Computed values

Task: estimate the r2SCAN result for Ba$_{2}$Ag$_{3}$Zn$_{2}$ in Cmcm, no. 63.
Answer: average QTAIM atomic volume of Ba 28.2 Å3, average QTAIM atomic volume of Ag 28.9 Å3 and average QTAIM atomic volume of Zn 21.5 Å3

Q: What does r2SCAN give for La$_{3}$NiZn in C2/m, no. 12?
A: The average QTAIM atomic volume of La is 26.5 Å3, the average QTAIM atomic volume of Ni is 23.7 Å3 and the average QTAIM atomic volume of Zn is 27.0 Å3.

Task: estimate the r2SCAN result for AgAu$_{7}$Al$_{2}$ in I4/mmm, no. 139.
Answer: average QTAIM atomic volume of Ag 15.7 Å3, average QTAIM atomic volume of Au 22.0 Å3 and average QTAIM atomic volume of Al 5.5 Å3

Task: estimate the r2SCAN+rVV10 result for TlAgTeO$_{3}$ in Iba2, no. 45.
Answer: average QTAIM atomic volume of Tl 25.0 Å3, average QTAIM atomic volume of Ag 18.4 Å3, average QTAIM atomic volume of Te 19.4 Å3 and average QTAIM atomic volume of O 13.8 Å3